Simulation summary

Calculations on CuIrZrSc (F-43m) with r²SCAN yield an interband ε_2 at 3 eV of 7.8 and an interband ε_2 at 5 eV of 13.

Calculations on MgZrP (P4/nmm) with r²SCAN yield an interband ε_2 at 3 eV of 14 and an interband ε_2 at 5 eV of 13.

Calculations on PbPdNa (Fmmm) with r²SCAN yield an interband ε_2 at 0.5 eV of 37, an interband ε_2 at 0.75 eV of 14, an interband ε_2 at 1 eV of 12, an interband ε_2 at 1.25 eV of 21, an interband ε_2 at 1.5 eV of 24 and an interband ε_2 at 2 eV of 17.

With r²SCAN, we obtain for Tl2PdSr (Cmcm) an interband ε_2 at 0.5 eV of 56, an interband ε_2 at 0.75 eV of 47, an interband ε_2 at 1 eV of 38, an interband ε_2 at 1.25 eV of 27, an interband ε_2 at 1.5 eV of 16 and an interband ε_2 at 2 eV of 17.

With r²SCAN, we obtain for Co2NbSc (P4/mmm) an interband ε_2 at 3 eV of 21 and an interband ε_2 at 5 eV of 9.2.

Calculations on AlZnPdNi (P4mm) with r²SCAN yield an interband ε_2 at 3 eV of 8.1 and an interband ε_2 at 5 eV of 7.9.

Calculations on ZnHf2C (R3m) with r²SCAN yield an interband ε_2 at 0.5 eV of 58, an interband ε_2 at 0.75 eV of 32, an interband ε_2 at 1 eV of 24, an interband ε_2 at 1.25 eV of 34, an interband ε_2 at 1.5 eV of 20 and an interband ε_2 at 2 eV of 12.

Calculations on Ga2AuBa (Cmcm) with r²SCAN yield an interband ε_2 at 0.5 eV of 48, an interband ε_2 at 0.75 eV of 30, an interband ε_2 at 1 eV of 24, an interband ε_2 at 1.25 eV of 20, an interband ε_2 at 1.5 eV of 21 and an interband ε_2 at 2 eV of 14.

With r²SCAN+rVV10, we obtain for RuLa5Te2 (Pbam) an interband ε_2 at 3 eV of 9.7 and an interband ε_2 at 5 eV of 9.2.

Calculations on CoMnCaGe2 (I-4m2) with r²SCAN yield an interband ε_2 at 3 eV of 15 and an interband ε_2 at 5 eV of 7.6.

Calculations on SrCo2Sb2 (I4/mmm) with r²SCAN yield an interband ε_2 at 0.5 eV of 24, an interband ε_2 at 0.75 eV of 19, an interband ε_2 at 1 eV of 13, an interband ε_2 at 1.25 eV of 15, an interband ε_2 at 1.5 eV of 16 and an interband ε_2 at 2 eV of 12.

Calculations on CeTiGe (I4/mmm) with r²SCAN yield an interband ε_2 at 0.5 eV of 35, an interband ε_2 at 0.75 eV of 26, an interband ε_2 at 1 eV of 24, an interband ε_2 at 1.25 eV of 21, an interband ε_2 at 1.5 eV of 20 and an interband ε_2 at 2 eV of 18.

Calculations on AuZr2Sc (P4mm) with r²SCAN yield an interband ε_2 at 3 eV of 13 and an interband ε_2 at 5 eV of 7.1.

With r²SCAN, we obtain for Sn4CuNiCa2 (Amm2) an interband ε_2 at 3 eV of 16 and an interband ε_2 at 5 eV of 6.6.

Calculations on TaNb3Mo8 (Immm) with r²SCAN yield an interband ε_2 at 3 eV of 23 and an interband ε_2 at 5 eV of 20.

With r²SCAN, we obtain for SnAu6Mg2 (C2/m) an interband ε_2 at 3 eV of 9.4 and an interband ε_2 at 5 eV of 4.5.

With r²SCAN, we obtain for Zn2Rh3Zr3 (P63/mcm) an interband ε_2 at 3 eV of 13 and an interband ε_2 at 5 eV of 9.0.

With r²SCAN, we obtain for Hf4N5 (I4/m) an interband ε_2 at 0.5 eV of 24, an interband ε_2 at 0.75 eV of 10, an interband ε_2 at 1 eV of 5.1, an interband ε_2 at 1.25 eV of 2.0, an interband ε_2 at 1.5 eV of 1.8 and an interband ε_2 at 2 eV of 1.4.

With r²SCAN, we obtain for Ru2Nb2La (I4/mmm) an interband ε_2 at 3 eV of 23 and an interband ε_2 at 5 eV of 13.

With r²SCAN, we obtain for Sc6PdGa5 (Cmmm) an interband ε_2 at 0.5 eV of 36, an interband ε_2 at 0.75 eV of 29, an interband ε_2 at 1 eV of 29, an interband ε_2 at 1.25 eV of 31, an interband ε_2 at 1.5 eV of 28 and an interband ε_2 at 2 eV of 22.

Calculations on Zn2Cu4Mg (I4/mmm) with r²SCAN yield an interband ε_2 at 0.5 eV of 66, an interband ε_2 at 0.75 eV of 56, an interband ε_2 at 1 eV of 57, an interband ε_2 at 1.25 eV of 30, an interband ε_2 at 1.5 eV of 26 and an interband ε_2 at 2 eV of 15.

Calculations on Zn4PdNi (C2/m) with r²SCAN yield an interband ε_2 at 3 eV of 15 and an interband ε_2 at 5 eV of 7.3.

Calculations on Pd6NiTa2 (Fmmm) with r²SCAN yield an interband ε_2 at 0.5 eV of 71, an interband ε_2 at 0.75 eV of 43, an interband ε_2 at 1 eV of 40, an interband ε_2 at 1.25 eV of 35, an interband ε_2 at 1.5 eV of 34 and an interband ε_2 at 2 eV of 27.

With r²SCAN, we obtain for Be13Pr (Fm-3c) an interband ε_2 at 3 eV of 13 and an interband ε_2 at 5 eV of 11.